When triclinic C$_{10}$H$_{12}$N$_2$O$_2$ (P$\bar{1}$) is calculated with r2SCAN+rVV10, the N 2p electron count per atom (filled states) is 3.5 and the centroid of the occupied N 2p PDOS (E$_{VBM}$ = 0) is -5.42 eV.
We ran r2SCAN shifted to the HSE06 gap on monoclinic MnGaPa$_2$O$_8$ (C2/m) and found that its b-axis refractive index at 589 nm is 2.10, its refractive index (589 nm, 39° from c) is 2.13 and its refractive index n at 44° from [100] (λ = 589 nm) is 2.29.